DFT results

clean RuAl(110) surface, ordered monolayer of the phosphonic acid C2H7O3P (R-PO(OH)2 → RPO3H* + ½ H2, R = ethyl), molecules packed at 3.99 per nm², 1 to a cell by rev-vdW-DF2 (remark: r2SCAN+rVV10's magnetism here may be an artefact) => average number of bonds to the surface 2 per molecule, O(molecule)–Al(surface) bond length 1.89 angstrom, O(molecule)–Ru(surface) bond length 2.20 angstrom
unmodified aluminum (111), ordered monolayer of the thiol C6H6S (R-SH → RS* + ½ H2, R = phenyl), molecules packed at 4.84 per nm², 2 to a cell by rev-vdW-DF2 => average number of bonds to the surface 2 per molecule, mean molecule–substrate sulfur–aluminum bond distance 2.48 angstrom